[transition-state theory on PBEsol with r2SCAN+rVV10's prefactor] single Ru adatom on Cu(111) with 0.25 ML Ge substituted into the top layer (remark: not checked against measurements; functionals disagree on its spin; the added element's arrangement is assumed): rate per path of hopping in the easiest direction (25 °C) = 1.8e+06 s⁻¹, rate per path of hopping in the easiest direction (100 °C) = 3.2e+07 s⁻¹, rate per path of hopping in the easiest direction (250 °C) = 8.3e+08 s⁻¹, rate per path of hopping in the easiest direction (400 °C) = 5.1e+09 s⁻¹